Computed values

[rev-vdW-DF2//r²SCAN+rVV10] initially bare Ge(100), with buckled dimers (p(2×2)), after adsorbing 3.1 HF per nm², reaction HF(g) → HF(surface, split or whole), 1.28 nm² cell (remark: r2SCAN+rVV10 missed its lab check on metals): mean differential reaction energy over the range from zero to this coverage = -1.27 eV, coverage-averaged reaction energy, 1.6 nm⁻² → this coverage = -1.26 eV
[rev-vdW-DF2] SiCl4 adsorbed on the N-precovered (7.3 nm⁻²), Si-terminated (112) surface of tetragonal MoSi2, 1.24 nm² cell (remark: this method missed its lab check on clean surfaces; the surface itself rearranges; the layer has a lower arrangement that the search missed; may include a further rebuilding of the surface): adsorption energy E_ads (negative = bound) = -0.52 eV, ΔE_ads relative to the clean surface (positive = weaker adsorption) = -0.11 eV
[r²SCAN+rVV10] bare, unpassivated (110) RuAl, surface Ru atom (bonded to 6 Al and 4 Ru, and to Cl and Mo of the adsorbate; 0.3 Å above the adsorbate-free surface's top heavy atom) beside reacted MoO2Cl2 (split into Cl2MoO (on Al and Ru) and O (on Al and Ru)), coverage 1.00 per nm² (remark: other products may be lower): smallest bonded Ru–Al distance = 2.57 Å, largest bond length d(Ru–Al) = 2.81 Å, shortest Ru–Ru bond length = 2.91 Å, length of the longest ruthenium–ruthenium bond = 3.17 Å, Ru–Cl(ads) bond length = 2.42 Å, Ru–Mo(ads) bond length = 2.75 Å
[PBE0-D3(BJ)/SMD//B3LYP-D4] H3PO4-mediated Si–O bond scission in the SiO2 model cluster Si(OSiH3)(OH)2-OH in water, 3 further explicit waters, etchant at 1 mol/L, associative path (remark: this method missed its lab check; the change with temperature is unreliable): log10 of the pseudo-first-order Eyring rate constant per bond in s⁻¹ at 80 °C and 1 mol/L etchant = 3.2, log10 of the pseudo-first-order Eyring rate constant per bond in s⁻¹ at 160 °C and 1 mol/L etchant = 3.0
[rev-vdW-DF2] cyclo[C(CH2CH3)(SiH2)CHCHCHCH] on the Si termination of IrSi(011) (axis setting b < a < c): smallest bond length between Si of the adsorbate and Ir of the surface = 2.36 Å, smallest bond length between H of the adsorbate and Ir of the surface = 1.85 Å, smallest bond length between C of the adsorbate and Si of the surface = 1.93 Å, smallest bond length between C of the adsorbate and Ir of the surface = 2.40 Å, maximum C-C bond length within the adsorbate = 1.59 Å, C–Si bond distance in the adsorbate = 1.93 Å
[r²SCAN with semicore states] amorphous InGaZnO_x (In/Ga/Zn molar ratio 1/3/2), Ga atom (bonded to 4 O at 1.82 to 1.85 Å), defect-free, quenched sample 3 (remark: such values missed their lab check; a learned potential made the glass): ⁷¹Ga QCC (C_Q) = 11.8 MHz
[optB88-vdW//rev-vdW-DF2] CH3CH(CH3)OH(ads) → CH3CH(CH3)O(ads) + H(ads) on the Rh(111) surface (remark: the same calculation in rev-vdW-DF2 missed its lab check): energy barrier for the surface reaction from the adsorbed initial state = 0.84 eV, apparent activation barrier, referenced to the gas-phase reactant = -0.06 eV
[RPBE-D3//r²SCAN+rVV10] AlMe2Cl adsorbed on β-Si3N4(0001) with 6.0 OH and 6.0 NH per nm², coverage 0.67 per nm², intact (remark: not checked against measurements; counts from the monomer, though the vapour can be largely dimers; the surface is metastable, as it has a lower form; a bond of the surface opens): adsorption energy (negative if bound) = -1.32 eV
[ωB97X-D3(BJ)] gaseous LaCl3(NH3)⁺, doublet, cation of: amminetrichlorolanthanum: zero-point energy = 1.115 eV, smallest harmonic wavenumber = 16 cm-1, highest harmonic frequency = 3558 cm-1
[DFT (r2SCAN)] antipolar orthorhombic (Pbca) Hf0.5Zr0.5O2 with N on 6.25% of the anion sites and compensating vacancies on 3.12% of the O sites, stress-free, one quasi-random Hf16Zr16O58N4 cell (remark: not checked against measurements): short lattice constant of the pseudocubic cell = 5.041 Å, intermediate pseudocubic lattice constant = 5.112 Å, longest pseudocubic lattice constant = 5.218 Å
[HSE06 on r²SCAN geometries] amorphous oxide of In and Ga in the atomic ratio 1:2, O atom (neighbours Ga at 1.80 Å (which has 3 O), Ga at 1.84 Å (4 O), In at 2.17 Å (6 O); 3.1 Å from the defect) at an O vacancy (charge +1; the missing O was bonded to 1 In and 3 Ga; nearest metals Ga at 1.8 Å, Ga at 1.8 Å, Ga at 2.3 Å, In at 2.8 Å and Ga at 3.1 Å) (remark: not checked against measurements; a learned potential made the glass; this form is never the stable one in HSE06): oxygen-17 isotropic hyperfine coupling (HFC) = -41.6 MHz, oxygen-17 principal hyperfine parameter A of smallest magnitude = -34.2 MHz, principal value of A(¹⁷O) with the second-largest magnitude = -34.7 MHz, ¹⁷O hyperfine tensor eigenvalue of greatest magnitude = -55.8 MHz
[rev-vdW-DF2] Mo/W2N(001) (single adatom, clean surface, tetragonal β-Mo2N structure type) (remark: the same calculation in r2SCAN+rVV10 missed its lab check on barriers; the adatom is metastable, as it's lower once it enters or rearranges the surface; the surface is metastable, as it has a lower form): adatom migration barrier for hopping in the most favourable direction = 0.996 eV
[HSE06 (relaxed in HSE06)] hydrogen interstitial (H_i) in a-In-Ga-Zn-O with In:Ga:Zn = 1:1:2, 162-atom sample no. 1, Fermi level at the conduction band minimum, against ½H2 (remark: a learned potential made the glass; not checked against measurements): defect formation energy at the lowest-energy site, q = +1 = -0.82 eV, formation energy of the charge -1 defect at its most stable site, with only hydrides counted in the -1 state = 0.58 eV
[transition-state theory on r²SCAN+rVV10] a-SiO2 (4.1 OH/nm²), reaction [C2F3O2]* + Mo(CO)6 → [C2F3O2]Mo(CO)5* + CO at a full inhibitor layer of CF3COOH (bound by CF3COOH + OH* → C2O2F3* + H2O; 3.4 per nm²), less one molecule per cell,, 1.45 nm² cell, gas at 10 Pa (remark: not checked against measurements; an unconfirmed saddle; one patch of a glass that a learned potential made; the slab has a lower form; with estimated vibrations): log10 of the attempt frequency for reaction from the adsorbed state in s⁻¹ at 250 °C = 13.0, common logarithm of the forward reaction rate coefficient (per second, from the adsorbed state) at 250 °C = -1.6
[B2GP-PLYP-D3(BJ)//ωB97X-D3(BJ)] the gas-phase dissociative electron attachment e⁻ + SrCl2 → SrCl + Cl⁻ (remark: not checked against measurements): reaction threshold energy from thermochemistry at 0 K = 1.26 eV
[r²SCAN+rVV10] substrate-free Hf0.5Zr0.5O2 film with a thickness of 4 cation layers, cut parallel to the (101) plane of the polar Pca21 crystal, polar axis c, Hf and Zr in alternate planes, with 1 × (F⁻ added on the positive face and O replaced by F on the negative face) per 37 Å² cell (remark: not checked against measurements; the k-mesh can miss a band edge): bulk-referenced electron affinity (positive polarization face) = 2.71 eV, bulk-referenced electron affinity (negative polarization face) = 3.64 eV
[r²SCAN with semicore states] amorphous In-Ga-Zn oxide (In:Ga:Zn = 3:2:1), O atom (bonded to 1 In and 2 Ga at 1.84 to 2.13 Å), defect-free, quenched sample 2 (remark: such values missed their lab check; a learned potential made the glass): nuclear quadrupole coupling constant C_Q of ¹⁷O = -4.62 MHz
[r²SCAN + T-matrix and Boltzmann transport] zinc-blende BP, tungsten-on-boron substitution, charge -1, no free-carrier scattering, 1e20 defects/cm³ (remark: this method missed its lab check on dopants that give free carriers): lattice thermal conductivity at 300 K with defect scattering from the mass difference only = 123 W/(m·K), κ_lat at 300 K with the defect modeled as a pure force-constant perturbation = 228 W/(m·K)
[DFT (r2SCAN)] amorphous InGaZnO_x (In/Ga/Zn molar ratio 2/1/2), O atom (bonded to 1 Ga and 2 Zn; 3.18 Å from the defect) at an O vacancy (charge 0; the missing O was bonded to 2 In and 2 Zn; nearest metals Zn at 1.8 Å, In at 1.9 Å, Zn at 2.2 Å, In at 2.5 Å and In at 2.9 Å) (remark: not checked against measurements; a learned potential made the glass; it may ionize in a larger cell; with the core hole its sign may differ): initial-state ΔBE(O 1s) vs. the O mean in the defect-free film = 0.35 eV, O 1s BE shift (initial state only, same atom, defective minus pristine) = -0.01 eV
[HSE06//r²SCAN+rVV10] H-terminated Si(110) (one H per top Si atom) with 2.4 HF per nm² adsorbed, 1.25 nm² cell (remark: a rebuilt layer, which a real surface needn't reach; r2SCAN+rVV10 missed its lab check on level shifts): change in vacuum level on surface modification, aligned to the potential in the slab interior = 0.51 eV
[DFT (r2SCAN)] amorphous InGaZnO_x (In/Ga/Zn molar ratio 1/4/1), O atom (bonded to 3 Ga; 2.63 Å from the defect) at interstitial H (charge -1; as a hydroxyl; nearest metals Ga at 2.4 Å, Zn at 2.5 Å, Zn at 2.5 Å, Ga at 2.8 Å and In at 3.0 Å) (remark: not checked against measurements; a learned potential made the glass; it may ionize in a larger cell; metals trap two of the electrons, and in HSE06 such forms are almost never as stable as charge +1; without the cell's charged background, about 0.2 eV higher per unit of positive charge; with the core hole its sign may differ): initial-state ΔBE(O 1s) vs. the O mean in the defect-free film = -0.08 eV, O 1s BE shift (initial state only, same atom, defective minus pristine) = 0.10 eV
[ωB97X-D3(BJ)] InCl3 + Al(CH3)3 → In(CH3)Cl2 + Al(CH3)2Cl (gas-phase ligand exchange): r(In–Cl) of the reacting bond in the first reactant = 2.28 Å, Mayer's bond order for the reacting indium-chlorine bond in the first-listed reactant = 1.06, Hirshfeld partial charge on the In atom of the first reactant = 0.67 e, length of the aluminum–carbon bond that reacts in the second reactant = 1.96 Å, BO_Mayer(Al–C) of the reacting bond in reactant 2 = 1.05, Hirshfeld charge at the Al center of the second reactant = 0.59 e
[optB88-vdW//rev-vdW-DF2] CCHCHC* + O* -> CCHCC* + OH* on Mo (110) (remark: not checked against measurements): reaction energy E_rxn, non-interacting separate adsorbates = 1.17 eV
[scalar-relativistic r²SCAN] Si–Ga pair (neutral atoms, isolated), lowest electronic state found, spin-unrestricted: ⟨S²⟩ value at R = 1.8 Å = 0.76, ⟨S²⟩ value at R = 2 Å = 3.75, ⟨S²⟩ value at R = 2.2 Å = 3.75